Computed values

Crystal & Space group & Theory & Result \\
\hline
CuCdPF & P-6m2, No. 187 & DFT-LDA & energy of formation -0.67 eV per atom \\
VTiC2 & P4/mmm, No. 123 & AM05 & density of states within about 0.2 eV of the Fermi level 0.431 states/eV per atom; mean Fermi velocity 4.259 10⁵ m/s \\